crystal	space group	method	result
tetragonal U$_2$BaCs$_2$O$_7$	I4/mmm, tetragonal	r2SCAN+U	in-plane (ab) electron effective mass 2.9 mₑ
rhombohedral C$_{12}$H$_9$O$_3$PSe	R3c, rhombohedral	r2SCAN+rVV10	in-plane (ab) electron effective mass 7.3 mₑ; electron m* (∥ c) 3.8 mₑ
monoclinic GeTaF$_7$	P2$_1$, monoclinic	r2SCAN+rVV10	electron effective mass at 20° from the normal to the bc plane 6.8 mₑ; b-axis electron effective mass 8.6 mₑ; effective mass m$_n$* for electrons 15° away from [10−1] 14 mₑ
AgAlTe2	I-42d	r2SCAN+rVV10	in-plane (ab) electron effective mass 0.15 mₑ; electron m* (∥ c) 0.14 mₑ
orthorhombic KBaCrO4	Pnma	r2SCAN+U	b-axis electron effective mass 2.9 mₑ; electron m* (∥ a) 6.2 mₑ; electron m* (∥ c) 13 mₑ
rhombohedral Ni$_2$Ra$_2$RbF$_9$	R3m, rhombohedral	r2SCAN+U	in-plane (ab) electron effective mass 7.5 mₑ
Ac2NiOsO8	P-1	r2SCAN+U	electron effective mass m$_e$* at 5° from a 0.77 mₑ; effective mass m$_n$* for electrons 10° away from [01−1] 2.9 mₑ; electron effective mass at 24° from the b axis 5.3 mₑ
triclinic TiFeLu$_2$O$_6$	P-1, triclinic	r2SCAN+U	effective mass of electrons at an angle of 18° to the normal of the ab plane 2.5 mₑ; effective mass m$_n$* for electrons 2° away from [110] 4.9 mₑ; effective mass m$_n$* for electrons 18° away from [1−10] 7.7 mₑ
monoclinic Pu$_3$TlCs$_2$O$_{12}$	C2/m, monoclinic	r²SCAN	b-axis electron effective mass 3.3 mₑ; effective mass of electrons at an angle of 15° to the normal of the ab plane 4.4 mₑ; electron effective mass m$_e$* at 15° from a 9.0 mₑ
rhombohedral Mn$_4$MgO$_8$	R-3m, rhombohedral	r2SCAN+U	in-plane (ab) electron effective mass 2.5 mₑ
monoclinic VAm$_2$MgO$_6$	C2/m, monoclinic	r2SCAN+U	electron effective mass at 12° from the normal to the bc plane 2.6 mₑ; b-axis electron effective mass 6.8 mₑ; conduction-band effective mass at 12° from the c axis 8.4 mₑ
triclinic C$_{12}$H$_{10}$CuIN$_4$	P-1, triclinic	r2SCAN+rVV10	effective mass m$_n$* for electrons 16° away from [1−11] 2.4 mₑ; effective mass m$_n$* for electrons 19° away from [1−1−1] 3.2 mₑ; electron effective mass at 19° from the normal to the bc plane 6.3 mₑ